Computed values

Task: estimate the DFT-HSE06 result for SnSiGe2 (P3m1) (at 1.5 GPa).
Answer: mean density of states in a window of roughly ±0.2 eV centred on E_F 0.012 states/eV per atom

Q: What does DFT-r2SCAN give for BaSI (C2/m, #12)?
A: The cell volume per atom is 37.2 Å^3/atom.